Computed values

Task: estimate the LAK result for TaMoSSe$_{3}$ (P3m1).
Answer: density of states within about 0.4 eV of the Fermi energy 0.327 states/eV per atom

Task: estimate the HISS result for a neutral Pd monovacancy in FePd$_{2}$Cu (P4/mmm) (32-atom cell).
Answer: density of states within about 0.4 eV of the Fermi energy 0.240 states/eV per atom, spin polarization near E$_{F}$ -27.35 %, net spin magnetisation per cell 30.29 μ_B and maximum atom-resolved spin moment 3.533 μ_B

Q: What does DFT-r2SCAN give for a Cd substitutional on Bi in Pt$_{5}$InBi (P4/mmm) (1 in 4)?
A: The density of states within about 0.4 eV of the Fermi energy is 0.447 states/eV per atom.

Task: estimate the DFT-r2SCAN result for a neutral Si vacancy (10-fold site) in ZrNi3Ge2Si2 (Pm) (32-atom cell) (remark: doubtful: a label or description may not fit the structure that was computed).
Answer: density of states within about 0.4 eV of the Fermi energy 0.472 states/eV per atom

Task: estimate the DFT-PBEsol result for a neutral Zr monovacancy (site 4 of 4) in Zr$_{4}$NbCN$_{4}$ (R3m) (30-atom cell) (remark: doubtful: it relaxed to a cell whose proportions differ from the given one's by over 8%).
Answer: density of states within about 0.4 eV of the Fermi energy 0.271 states/eV per atom

Task: estimate the DFT-HSE06 result for a neutral Cu monovacancy (site 2 of 5) in NiCu$_{15}$ (P-6m2) (48-atom cell).
Answer: density of states within about 0.4 eV of the Fermi energy 0.250 states/eV per atom

Task: estimate the DFT-HSE06 result for a neutral Ti monovacancy (site 1 of 4) in Ti$_{5}$Mo$_{3}$C$_{2}$N$_{2}$ (C2) (36-atom cell).
Answer: density of states within about 0.4 eV of the Fermi energy 0.359 states/eV per atom

Task: estimate the DFT-HSE06 result for a Sb substitutional on Si (next to 1 Mo, 5 Si and 4 W) in TaW$_{2}$Mo$_{2}$Si$_{10}$ (I4/mmm) (2.5% Sb).
Answer: density of states within about 0.4 eV of the Fermi energy 0.116 states/eV per atom

Task: estimate the DFT-HSE06 result for MgAgCuIn (F-43m).
Answer: density of states within about 0.4 eV of the Fermi energy 0.182 states/eV per atom

Q: What does DFT-HSE06 give for a neutral Ge-on-Ti antisite defect (14-fold site) in Ti$_{5}$GeSi$_{2}$ (Fmmm) (32-atom cell)?
A: The density of states within about 0.4 eV of the Fermi energy is 0.609 states/eV per atom.

Task: estimate the DFT-r2SCAN result for a Fe substitutional on Co (site 2 of 2) in Hf$_{3}$Zr$_{3}$Co$_{4}$Si$_{6}$ (Amm2) (1 in 12).
Answer: density of states within about 0.4 eV of the Fermi energy 0.701 states/eV per atom

Q: What does OFR2 give for TaNb$_{2}$Al (P4/mmm)?
A: The density of states within about 0.4 eV of the Fermi energy is 0.705 states/eV per atom.

Q: What does DFT-HSE06 give for La$_{4}$Sn$_{3}$ (I-43d)?
A: The density of states within about 0.4 eV of the Fermi energy is 0.397 states/eV per atom.

Task: estimate the r2SCAN+SOC result for a neutral B monovacancy in LaIr$_{4}$B$_{4}$ (P4$_{2}$/n) (36-atom cell).
Answer: density of states within about 0.4 eV of the Fermi energy 0.353 states/eV per atom

Task: estimate the DFT-HSE06 result for P substituting for As (next to 4 Al) in GaAl3N2As2 (P3m1) (1 in 8).
Answer: density of states within about 0.4 eV of the Fermi energy 0.072 states/eV per atom

Task: estimate the HISS result for As substituting for P in Y6SbP2Se3 (P-1) (1 in 6).
Answer: density of states within about 0.4 eV of the Fermi energy 0.265 states/eV per atom

Q: What does DFT (LDA) give for Cs$_{2}$NbClI$_{5}$ (I4mm)?
A: The density of states within about 0.4 eV of the Fermi energy is 0.797 states/eV per atom.

Q: What does DFT-PBEsol give for Co substituting for V in α-Cu3V2O8 (P-1) (1 in 4)?
A: The density of states within about 0.4 eV of the Fermi energy is 0.402 states/eV per atom and the maximum atom-resolved spin moment is 0.938 μ_B.

Task: estimate the DFT-PBEsol result for a Ti substitutional on Zr in MgZrPtAg (F-43m) (1 in 8).
Answer: density of states within about 0.4 eV of the Fermi energy 0.638 states/eV per atom

Q: What does HSE03 give for neutral interstitial Sr in Sr$_{2}$Pd$_{4}$Sn$_{3}$As (P-4m2) (30-atom cell)?
A: The density of states within about 0.4 eV of the Fermi energy is 0.419 states/eV per atom.

Task: estimate the HSEsol result for La2Au4Ga3Sb (P-4m2).
Answer: density of states within about 0.4 eV of the Fermi energy 0.398 states/eV per atom

Task: estimate the DFT-r2SCAN result for Ta$_{3}$Nb$_{3}$In$_{2}$ (I4mm).
Answer: density of states within about 0.4 eV of the Fermi energy 0.587 states/eV per atom, G$_{H}$ 70.69 GPa, Young's modulus (Voigt–Reuss–Hill average) 184.7 GPa, mixing enthalpy with respect to P4/mmm Ta$_{3}$In and P4/mmm Nb$_{3}$In -8.627 meV per atom, ν (Hill average) 0.306 and polycrystalline longitudinal sound velocity 4.668 km s⁻¹

Q: What does r2SCAN+SOC give for a Cu substitutional on Ir in Sc$_{3}$Ir$_{3}$Ge$_{2}$Si (P31m) (1 in 9)?
A: The density of states within about 0.4 eV of the Fermi energy is 0.358 states/eV per atom.

Q: What does DFT (LDA) give for TaSn$_{4}$S$_{7}$Se$_{3}$ (P3m1)?
A: The density of states within about 0.4 eV of the Fermi energy is 0.172 states/eV per atom.